Computed values

formula  case  theory  remark  shortest bond from adsorbate Ti to surface W [angstrom]
TiCl4 adsorbed on the bare W2N(001) surface (tetragonal, β-Mo2N structure)  adsorbed as the whole molecule, 0.68 per square nanometre  vdW-DF2  the surface is metastable, as it has a lower form  2.90